Simulation summary

4H-carborundum, Sc-Mg pair (Sc<sub>Si</sub>–Mg<sub>Si</sub>), 4H, charge state 0, S = 3/2, hexagonal and quasi-cubic Si sites, approximately Cs symmetry / r2SCAN on HSE06 geometries (remark: such values missed their lab check; the ground state is unsure; not corrected for spin contamination; values under 150 MHz may be the supercell's) / spin-spin dipolar zero-field splitting parameter D: -314 MHz / magnitude of the transverse zero-field splitting from dipolar spin-spin coupling alone: 86 MHz